First-principles data

ZrHf2SSe5 (P3m1) (uniaxially strained by -1.5% along [11-20], zero transverse strain) was studied in hybrid DFT (HSE06), where its calculated Eg equals 0.87 eV.

Within GLLB-SC, BaPH (R3m) is found to have a calculated Eg of 2.10 eV.

Within hybrid DFT (HSE06), ordered PbSe0.25Te0.75 (P4/mmm) (-1.5% equibiaxial strain in (110)) is found to have a calculated Eg of 0.67 eV.

Pt2Pd2Mg (Immm) (on the lattice of Pt2Pd2Zn) was studied in HSE12, where its calculated Eg equals 0.00 eV.